Computed values

monoclinic HfO2 in P21/c, F on O's site next to Lu on Hf's site, charge +1, spin 1/2, on the O site with 3 Hf at a mean 2.08 Å, about C1 symmetry, nucleus: Lu with 6 O at 2.14 to 2.38 Å and 1 F at 2.22 Å, part of the defect, 2.38 Å from the atom with the most spin by DD-PBE0 on HSE06 geometries -> integrated spin magnetization in the atom's Voronoi volume 0.003 electrons
4H-CSi, O–S complex (O_i–S_C), 4H polytype, charge +1, spin 1/2, on the quasi-cubic site of C, about C1 symmetry, nucleus: Si with 4 C at 1.81 to 1.89 Å, 1.81 Å from the atom with the most spin by PBEsol on HSE06 geometries (remark: this charge is never the stable one) -> integrated spin magnetization in the atom's Voronoi volume 0.021 electrons
diamond cubic Si in Fd-3m, Sb on Si's site next to Te on Si's site, charge 0, spin 1/2, about C3v symmetry, nucleus: Te with 3 Si at 2.56 to 2.57 Å and 1 Sb at 3.25 Å, part of the defect, 2.56 Å from the atom with the most spin by PBEsol on HSE06 geometries (remark: the cell is far too small for this state) -> integrated spin magnetization in the atom's Voronoi volume 0.029 electrons